Computed values

ZrTaAlC (P63mc) was studied in r2SCAN meta-GGA, where its lattice constant a equals 3.179 Å and its lattice constant c equals 14.29 Å.
Within r2SCAN meta-GGA, Nb<sub>5</sub>Si<sub>4</sub> (P6<sub>3</sub>/mcm, #193) is found to have a lattice constant a of 7.821 Å and a lattice constant c of 5.325 Å.
As substituting for O in Ba3NiN2O (P4/mmm) (1 in 4) was studied in r2SCAN meta-GGA, where its lattice constant a equals 4.120 Å, its lattice constant c equals 9.322 Å, its mean distance from the doped site to its 6 nearest neighbours equals 3.059 Å and its change in volume per atom equals 5.448 %.
The Ge<sub>As</sub> defect (next to 4 Ga) in AlAs<sub>2</sub>Ga<sub>4</sub>P<sub>3</sub> (Cm, #8) (substituted fraction x = 1/6) was studied in r2SCAN meta-GGA, where its lattice constant a equals 13.05 Å, its lattice constant b equals 3.894 Å, its lattice constant c equals 9.615 Å, its mean distance from the doped site to its 4 nearest neighbours equals 2.421 Å and its change in volume per atom equals 0.137 %.
Mg substituting for Co in Heusler FeCo2Ge (Fm-3m) (1 in 16) was studied in r2SCAN meta-GGA, where its lattice constant a equals 5.742 Å, its mean distance from the doped site to its 8 nearest neighbours equals 2.564 Å and its change in volume per atom equals 2.016 %.
A vanadium substitutional on Ti in L21 AlCo<sub>2</sub>Ti (substituted fraction x = 1/8) was studied in r2SCAN meta-GGA, where its lattice constant a equals 5.791 Å, its mean distance from the doped site to its 8 nearest neighbours equals 2.468 Å and its change in volume per atom equals -0.432 %.
Ga<sub>5</sub>LaRh (P4/mmm, #123) was studied in r2SCAN meta-GGA, where its lattice constant a equals 4.402 Å and its lattice constant c equals 7.024 Å.
Within r2SCAN meta-GGA, Co substituting for Ir (site 1 of 3) in La2TiIr4Ge3 (C222) (1 in 12) is found to have a lattice constant a of 5.904 Å, a lattice constant b of 5.903 Å, a lattice constant c of 10.72 Å, a mean distance from the doped site to its 4 nearest neighbours of 2.412 Å and a change in volume per atom of -0.719 %.
Within HSE06 hybrid DFT, the N<sub>O</sub> defect in BiIO<sub>2</sub>Ra (C2/c, #15) (substituted fraction x = 1/12) is found to have a lattice constant a of 6.235 Å, a lattice constant b of 14.80 Å, a lattice constant c of 5.889 Å, a mean distance from the doped site to its 2 nearest neighbours of 2.249 Å and a change in volume per atom of 0.456 %.
The Ag<sub>Si</sub> defect in Ru<sub>2</sub>Si (Pnma, #62) (substituted fraction x = 1/8) was studied in r2SCAN meta-GGA, where its lattice constant a equals 5.252 Å, its lattice constant b equals 4.038 Å, its lattice constant c equals 7.501 Å, its mean distance from the doped site to its 10 nearest neighbours equals 2.666 Å and its change in volume per atom equals 1.777 %.
The W<sub>Mo</sub> defect in MoSe<sub>6</sub>V<sub>2</sub> (P-1, #2) (substituted fraction x = 1/4) was studied in r²SCAN+D3(BJ), where its lattice constant a equals 3.313 Å, its lattice constant b equals 7.418 Å, its lattice constant c equals 8.120 Å, its mean distance from the doped site to its 6 nearest neighbours equals 2.549 Å and its change in volume per atom equals 0.126 %.
Within rVV10, Br<sub>2</sub>Cl<sub>2</sub>Mn (P-1, #2) is found to have a lattice constant a of 5.955 Å, a lattice constant b of 6.879 Å and a lattice constant c of 6.879 Å.
9R-BaO<sub>3</sub>Si was studied in HSE06 hybrid DFT, where its lattice constant a equals 5.536 Å and its lattice constant c equals 19.93 Å.
In3AsS3 (Cm) was studied in HSE06 hybrid DFT, where its lattice constant a equals 13.82 Å, its lattice constant b equals 4.084 Å, its lattice constant c equals 7.166 Å, its density equals 4.300 g/cm³, its mean distance to the nearest neighbour equals 2.470 Å and its β of the conventional cell equals 100.1 °.
The P<sub>Se</sub> defect (site 1 of 3) in Pb<sub>4</sub>S<sub>4</sub>Se<sub>3</sub>Sn<sub>3</sub> (Cm, #8) (substituted fraction x = 1/9) was studied in DFT (PBEsol), where its lattice constant a equals 7.206 Å, its lattice constant b equals 4.195 Å, its lattice constant c equals 23.89 Å, its mean distance from the doped site to its 6 nearest neighbours equals 2.840 Å and its change in volume per atom equals -0.996 %.
P substituting for Se in PtSSe (R-3m) (1 in 8) was studied in r²SCAN+D3(BJ), where its lattice constant a equals 3.623 Å, its lattice constant c equals 31.17 Å, its mean distance from the doped site to its 3 nearest neighbours equals 2.388 Å and its change in volume per atom equals -2.736 %.
Within r2SCAN meta-GGA, the As<sub>Si</sub> defect (site 9 of 10) in GeSi<sub>10</sub>Sn (P3m1, #156) (substituted fraction x = 1/40) is found to have a lattice constant a of 3.932 Å, a lattice constant c of 19.25 Å, a mean distance from the doped site to its 4 nearest neighbours of 2.483 Å and a change in volume per atom of 0.230 %.
Within r2SCAN meta-GGA, Hg4ZnSe2Te3 (Imm2) is found to have a lattice constant a of 4.464 Å, a lattice constant b of 4.489 Å, a lattice constant c of 31.50 Å, a density of 7.411 g/cm³, a mean distance to the nearest neighbour of 2.711 Å and a shortest distance between two atoms of 2.542 Å.
B20 GeRu was studied in HSE06 hybrid DFT, where its lattice constant a equals 4.827 Å, its density equals 10.26 g/cm³, its mean distance to the nearest neighbour equals 2.437 Å and its mean distance from Ge to its 13 nearest neighbours equals 2.783 Å. Experimentally, it has a = 4.846 Å (FeSi type, x-ray diffraction).
Within r2SCAN meta-GGA, the Pb<sub>Mo</sub> defect in A15 AlMo<sub>3</sub> (substituted fraction x = 1/24) is found to have a lattice constant a of 4.979 Å, a mean distance from the doped site to its 14 nearest neighbours of 2.952 Å and a change in volume per atom of 1.994 %.
Within r2SCAN meta-GGA, CoPSc<sub>2</sub> (Amm2, #38) is found to have a lattice constant a of 3.769 Å, a lattice constant b of 3.581 Å, a lattice constant c of 9.740 Å, a density of 4.543 g/cm³, a mean distance to the nearest neighbour of 2.512 Å and a mean distance from P to its 9 nearest neighbours of 2.634 Å.
Within r2SCAN meta-GGA, the S<sub>As</sub> defect in AgAs<sub>2</sub>LiRa (I-4m2, #119) (substituted fraction x = 1/10) is found to have a lattice constant a of 4.608 Å, a lattice constant c of 11.20 Å, a mean distance from the doped site to its 5 nearest neighbours of 2.773 Å and a change in volume per atom of 0.297 %.
A 2D slab of Bi<sub>5</sub>S<sub>3</sub>SbTe<sub>6</sub> was studied in r2SCAN meta-GGA, where its lattice constant a equals 4.261 Å, its lattice constant b equals 11.29 Å and its height between the outermost atoms equals 7.654 Å.
Within DFT (PBEsol), Pb3Sn2HgSe6 (P-1) is found to have a lattice constant a of 4.237 Å, a lattice constant b of 8.441 Å and a lattice constant c of 9.464 Å.